Simulation summary

r2SCAN+rVV10 gives LiY$_{3}$MgAs$_{4}$(10$\bar{2}$) surface in P2/m a surface energy of 0.90 J m⁻².

DFT (r2SCAN) gives Y$_{2}$MnCo$_{3}$(01$\bar{1}$2) surface in R$\bar{3}$m a surface energy of 1.50 J m⁻².

r2SCAN+rVV10 predicts that Ti$_{2}$Ta$_{2}$Ga$_{5}$Sb$_{3}$(011) surface in P2 has a surface energy of 1.43 J m⁻².

DFT (r2SCAN) predicts that the (20-21) surface of Ba3IrN3 in P63/m has a surface energy of 0.58 J m⁻².

DFT (r2SCAN) gives YTa$_{2}$O$_{6}$(111) surface in Pmc2$_{1}$ a surface energy of 1.15 J m⁻².

r2SCAN+rVV10 gives TlNbI$_{3}$Br$_{3}$(10$\bar{1}$1) surface in R3 (remark: may be polar) a surface energy of 0.18 J m⁻².

DFT (r2SCAN) predicts that cubic YOF(110) surface in F$\bar{4}$3m has a surface energy of 1.00 J m⁻².

DFT (r2SCAN) gives the (010) surface of Ca2La2Ag2Se3S3 in Pmn21 a surface energy of 0.70 J m⁻².

DFT (r2SCAN) gives Ce$_{3}$N$_{4}$(100) surface in I$\bar{4}$3d a surface energy of 1.29 J m⁻².

DFT (r2SCAN) gives Ba$_{3}$Tb$_{4}$O$_{9}$(01$\bar{1}$2) surface in R32 (terminated at a different atomic plane) (remark: perhaps lowered by a distortion) a surface energy of 0.89 J m⁻².

DFT (r2SCAN) gives TlPb$_{2}$LaSnSe$_{4}$S(0001) surface in R3m a surface energy of 0.23 J m⁻².

DFT (r2SCAN) predicts that the (111) surface of NiBeP in F-43m (no spin) has a surface energy of 1.24 J m⁻².

r2SCAN+rVV10 predicts that CdZnAs$_{4}$(311) surface in F222 (remark: may be polar) has a surface energy of 0.69 J m⁻².

r2SCAN+rVV10 gives the (021) surface of Ni4Bi3 in Cmcm (no spin) a surface energy of 0.86 J m⁻².

DFT (r2SCAN) gives the (010) surface of Au2InAlTe4 in I222 a surface energy of 0.06 J m⁻².

r2SCAN+rVV10 predicts that PdSnS$_{4}$(10$\bar{1}$1) surface in R$\bar{3}$m has a surface energy of 0.78 J m⁻².